First-principles data

a-InGaZnO₄ cooled at a rate of 270 × 10¹² K/s, O atom (bonded to 1 In, 1 Ga and 2 Zn at 1.93 to 2.19 Å), quenched sample no. 1, free of defects / r2SCAN meta-GGA (remark: such values missed their lab check; a learned potential made the glass) / ¹⁷O NMR quadrupolar coupling parameter C_Q: 1.28 MHz / asymmetry parameter of the nuclear quadrupole interaction: 0.76
amorphous In-Ga-Zn-O (In:Ga:Zn = 1:1:2), O atom (bonded to 1 In, 1 Ga and 1 Zn; 2.58 Å from the defect) at an O vacancy holding one H (charge -1; as H on metal; the missing O was bonded to 1 Ga and 2 Zn; nearest metals Zn at 1.6 Å, Zn at 1.9 Å, Ga at 2.0 Å, Zn at 2.9 Å and Ga at 3.3 Å) / HSE06 on r2SCAN geometries (remark: such values missed their lab check; a learned potential made the glass; it may ionize in a larger cell; metals trap two of the electrons, and in HSE06 such forms are almost never as stable as charge +1) / ¹⁷O NMR quadrupolar coupling parameter C_Q: 5.33 MHz
amorphous In-Ga-Zn oxide (In:Ga:Zn = 5:1:3), O atom (bonded to 1 In, 1 Ga and 2 Zn; 3.40 Å from the defect) at an O vacancy (charge +2; the missing O was bonded to 3 In and 1 Ga; nearest metals In at 2.3 Å, In at 2.3 Å, Ga at 2.5 Å, In at 2.6 Å and In at 3.4 Å) / r2SCAN meta-GGA (remark: such values missed their lab check; a learned potential made the glass) / ¹⁷O NMR quadrupolar coupling parameter C_Q: 3.59 MHz / asymmetry parameter of the nuclear quadrupole interaction: 0.33
amorphous In-Ga-Zn-O (In:Ga:Zn = 1:3:6), O atom (bonded to 2 Ga and 1 Zn; 2.95 Å from the defect) at an O vacancy holding one H (charge +1; as H on metal; the missing O was bonded to 1 In, 1 Ga and 1 Zn; nearest metals Ga at 2.0 Å, Zn at 2.3 Å, In at 2.7 Å, Zn at 3.3 Å and Zn at 3.5 Å) / r2SCAN meta-GGA (remark: such values missed their lab check; a learned potential made the glass; includes a lasting rearrangement of the glass) / ¹⁷O NMR quadrupolar coupling parameter C_Q: 5.14 MHz / asymmetry parameter of the nuclear quadrupole interaction: 0.47
non-crystalline In-Ga oxide of metal composition In:Ga = 3:1, O atom (bonded to 2 In and 1 Ga; 3.10 Å from the defect) at an O vacancy holding one H (charge +1; as H on metal; the missing O was bonded to 1 In and 2 Ga; nearest metals Ga at 1.7 Å, In at 2.2 Å, Ga at 2.4 Å, Ga at 2.7 Å and Ga at 3.5 Å) / r2SCAN meta-GGA (remark: such values missed their lab check; a learned potential made the glass) / ¹⁷O NMR quadrupolar coupling parameter C_Q: -4.71 MHz / asymmetry parameter of the nuclear quadrupole interaction: 0.57
amorphous In-Ga oxide (In:Ga = 2:1), O atom (bonded to 2 In and 2 Ga at 1.94 to 2.23 Å), defect-free, quenched sample 2 / LAK on r2SCAN geometries (remark: such values missed their lab check; a learned potential made the glass; the sign means little, as η is near 1) / ¹⁷O NMR quadrupolar coupling parameter C_Q: 1.03 MHz
amorphous In-Ga-Zn-O (In:Ga:Zn = 2:1:3), O atom (bonded to 1 In, 1 Ga and 1 Zn; to 1 In, 2 Ga and 1 Zn without the defect; 3.52 Å from the defect) at interstitial H (charge -1; as H on metal; nearest metals Ga at 1.7 Å, Zn at 2.0 Å, Zn at 2.4 Å, Zn at 2.8 Å and Zn at 3.2 Å) / r2SCAN meta-GGA (remark: such values missed their lab check; a learned potential made the glass; usually not the lowest form at this charge) / ¹⁷O NMR quadrupolar coupling parameter C_Q: 3.44 MHz / asymmetry parameter of the nuclear quadrupole interaction: 0.73
amorphous In-Ga-Zn-O (In:Ga:Zn = 1:2:1), O atom (bonded to 2 Ga and 1 Zn; 4.00 Å from the defect) at an O vacancy (charge 0; the missing O was bonded to 3 Ga; nearest metals Ga at 1.6 Å, Ga at 1.8 Å, Ga at 2.4 Å, Zn at 2.7 Å and Ga at 3.5 Å) / LAK on r2SCAN geometries (remark: such values missed their lab check; a learned potential made the glass) / ¹⁷O NMR quadrupolar coupling parameter C_Q: 4.36 MHz